DFT results

At the r2SCAN level, CaCu3Zn2 (space group P6/mmm) shows a phonon-limited resistivity at 300 K along the most conductive direction (r2SCAN, with any spin-orbit correction) of 4.63 micro-ohm cm.
At the r2SCAN level, ZrOsGe (space group P-62m) shows a mass per unit volume of 11.80 g/cm^3, an energy relative to competing phases of 21 meV atom⁻¹, an E_coh of 6.58 eV/atom and a DOS at the Fermi level of 0.44 per eV per atom.
In the lab, Cu2MgSiS4 (Pmn21) shows a density of 3.392 g/cm³ (orthorhombic, from X-ray cell). According to r2SCAN, wurtz-stannite Cu2MgSiS4 has a mass per unit volume of 3.44 g/cm^3, an energy relative to competing phases of 1 meV atom⁻¹ and an E_coh of 4.09 eV/atom.
According to r2SCAN, the (013) surface of MgPd2 (space group Pnma) has a work function φ of 4.39 eV.